Simulation summary

PBEsol run on monoclinic ordered Cu2Sn0.5Si0.5S3 (Cm), (001)-plane biaxial strain: -3.6% finished: lowest zone-center optical phonon frequency (negative if imaginary) = 62.93 cm^-1
LDA run on cubic O1 Sc3 Sn1 (Pm-3m) finished: VRH Poisson's ratio = 0.328, longitudinal wave velocity of the polycrystalline aggregate = 5.755 km s⁻¹, polycrystalline transverse sound velocity = 2.914 km s⁻¹, Debye temperature ΘD from the average sound velocity = 383.2 K
HSE06 run on Sr2In2O2Te3 (C2/m), on the lattice of Sr2Bi2O2Te3 finished: calculated energy band gap = 0.87 eV
PBEsol run on trigonal Ag2 Ga2 Zn1 (P-3m1) finished: ΔEf = 0.00 eV per atom
PBEsol run on orthorhombic Be1 Se1 Te4 Zn4 (Imm2), (100)-plane biaxial strain: +1% (remark: without LO-TO splitting) finished: highest optical phonon frequency at Γ = 462 cm^-1
PBEsol run on La2Rh (Pnnm) finished: calculated energy band gap = 0.00 eV
r2SCAN run on tetragonal Hf1 N2 O1 Zr1 (I4mm) finished: mean atomic volume = 17.5 Å^3/atom
PBEsol run on tetragonal Au1 Ca1 Hg3 (I4mm) finished: lowest zone-center optical phonon frequency (negative if imaginary) = 34.96 cm^-1
r2SCAN+D3(BJ) run on Zr3TiS8 (R-3m), at 2 GPa finished: volume strain εV = -5.025 %
PBEsol run on trigonal O6 S1 Sn1 Sr1 (P312) finished: stiffness matrix element C33 = 128.1 GPa, stiffness matrix element C44 = 42.46 GPa, VRH Poisson's ratio = 0.301, longitudinal wave velocity of the polycrystalline aggregate = 6.107 km s⁻¹, polycrystalline transverse sound velocity = 3.261 km s⁻¹, Debye temperature ΘD from the average sound velocity = 463.9 K
HSE06 run on tetragonal Au1 Ni1 Pt8 (P4/m) (remark: doubtful) finished: ΔEf = -0.10 eV per atom
HISS run on monoclinic O6 Pb1 Sr2 Ti1 (C2/m) finished: mean atomic volume = 12.9 Å^3/atom
r2SCAN run on monoclinic Ga1 K1 Se2 (C2/c), under biaxial strain of +2.4% in the (001) plane, other dimensions fixed finished: calculated smallest valence-to-conduction band gap at the same k-point = 2.959 eV
SG4 run on tetragonal ordered Mg0.5Cd0.5Te (P-4m2), (001)-plane biaxial strain: -1.2% finished: mean atomic volume = 33.5 Å^3/atom
PBEsol run on orthorhombic Cu1 Ir1 Ta1 (Cmcm) finished: bulk modulus K = 248 GPa
PBEsol run on Rh10SnPb (C2/m), +1% uniaxial strain along [100] finished: mean atomic volume = 14.7 Å^3/atom
PET-OMat-S (machine-learned potential) run on tetragonal Ag1 In1 S4 Si1 (I-4) (remark: without LO-TO splitting) finished: highest optical phonon frequency at Γ = 485 cm^-1
RPA@r2SCAN run on tetragonal Ga1 Ir2 Ti1 (I4/mmm) finished: ΔEf = -0.84 eV per atom
r2SCAN run on monoclinic Co4 Fe6 Ni1 Pd1 (C2/m) (remark: doubtful: it relaxed to a cell whose proportions differ from the given one's by over 8%) finished: average DOS within approximately ±0.4 eV of the Fermi level = 0.756 states/eV per atom, spin polarization near EF = -64.28 %, largest local magnetic moment (spin contribution) = 3.143 μ_B
HSE06 run on rock-salt GaTe finished: average DOS within approximately ±0.2 eV of the Fermi level = 0.400 states/eV per atom, mean Fermi speed = 11.37 10⁵ m/s
rVV10 run on monoclinic Cu1 F3 (C2/m), (001)-plane biaxial strain: -0.8% finished: lowest zone-center optical phonon frequency (negative if imaginary) = 149.1 cm^-1
WC run on monoclinic Cu1 Mo1 Nb1 Ru1 (P2/m), with the lattice vectors of TaNbRuCu finished: average DOS within approximately ±0.2 eV of the Fermi level = 0.844 states/eV per atom, mean Fermi speed = 3.979 10⁵ m/s, free-carrier plasma energy averaged over all directions = 5.528 eV, (ρλ)_avg over directions = 8.072 10⁻¹⁶ Ω m²
PBEsol run on ScHfSn (P4/nmm) finished: mean atomic volume = 22.6 Å^3/atom
optB86b-vdW run on hexagonal Al3 Mg2 Rh1 (P63/mmc) finished: ΔEf = -0.42 eV per atom